## thermal ALD of Ru on Ru(10-11) from Ru(C2H5)Cp(CO)2, then N2H4, doses: 10 Pa for 2 s then 100 Pa for 10 s, with 5 s purges
a mean-field microkinetic model on RPBE//rev-vdW-DF2 (worse than guessing on published processes) results
remark: this model missed its lab check; the model has no sink for the precursor's carbon, so any that stays limits growth; no growth of Ru; that may be false, as this functional puts deposition too far uphill
net growth per cycle (GPC) of Ru at 300 °C: 0.047 atoms/nm²